Crystal  Functional  Remark  Standard deviation over sites of the reaction energy for filling the O vacancy from ½F₂ (charge 0 when empty, +1 when filled, Fermi level at the CBM) [eV]  Standard deviation over sites of the reaction energy for filling the O vacancy from ½F₂ (charge +2 when empty, +1 when filled, Fermi level at the CBM) [eV]
F on O's site in amorphous InGaZnO4 (cooled at 270 K/ps)  HISS  a learned potential made the glass; not checked against measurements; the sites that gave a value needn't be typical  0.51  0.73